Si2O3F2 [P321] by PBE => E_form -2.92 eV/atom
Hf1 Pt2 Th1 [Pnma], nonmagnetic calculation by r²SCAN => E_form -1.23 eV/atom
La3 Mg1 O1 [Pm3̄m] by r²SCAN => E_form -1.31 eV/atom
B1 Co1 Cr1 [Ima2] by PBE => E_form -0.28 eV/atom
SmRu2SiN [Cmcm] by PBE => E_form -0.76 eV/atom
Cs3 I1 Te1 [R3̄] by PBE => E_form -1.20 eV/atom
PaOF3 [C2] by r2SCAN+rVV10 => E_form -4.02 eV/atom
Ca1 Cu5 [P6/mmm] by r²SCAN => E_form -0.12 eV/atom
In2 Rh3 Y1 [P3̄m1] by r²SCAN => E_form -0.71 eV/atom
As1 Cs1 Se4 Sn1 [P1̄] by r2SCAN+rVV10 => E_form -0.54 eV/atom
Hg1 Pb3 S4 [Amm2] by PBEsol => E_form -0.43 eV/atom
TlInS2 [R-3m] by r²SCAN => E_form -0.70 eV/atom
Cs1 F12 Na3 Th2 [P3] by r²SCAN => E_form -3.83 eV/atom
TiNiBC [P4/nmm] by r²SCAN => E_form -0.54 eV/atom
Ba1 S3 Sn1 [Pnma] by r2SCAN+rVV10 => E_form -1.37 eV/atom
K1 O5 Rb1 Sr1 W1 [Ama2] by r²SCAN => E_form -2.44 eV/atom
Al2 La1 Pt2 [P4/nmm] by r²SCAN => E_form -1.19 eV/atom
TlAsO2 [C2/c] by HSE06+D3 => E_form -0.97 eV/atom
As2 Ba1 Cu1 Zn1 [Cccm] by r²SCAN => E_form -0.69 eV/atom
Al1 H6 La1 [R3̄m] by r²SCAN => E_form -0.33 eV/atom
MoNCl3 [P-1] by r2SCAN+rVV10 => E_form -0.90 eV/atom
half-Heusler TmNiSb by PBE => E_form -0.90 eV/atom
strontium fluorosilicate [Fm3̄m] by PBE0 => E_form -3.69 eV/atom
CuFeSe2 [Pna21] by r²SCAN => E_form -0.36 eV/atom